Simulation summary

Crystal  Space group  Case  Theory  Remark  Smallest-magnitude principal component of A(²⁷Al) [MHz]  ²⁷Al principal hyperfine constant Aii (middle in magnitude) [MHz]  Principal ²⁷Al hyperfine coupling of largest magnitude [MHz]
wurtzite AlN  P63mc  Zr on Al's site, charge -1, spin 1, about C3v symmetry, nucleus: Al with 4 N at 1.89 to 1.92 Å, 4.58 Å from the atom with the most spin  HSE  the isotropic part lacks core polarization  -2.46  -2.46  -3.01